Simulation summary

ordered Sn0.75Ge0.25O2 (No. 148) | SCAN | ΔE_mix vs. Pa-3 SnO2 and Pa-3 GeO2: 3.534 meV atom⁻¹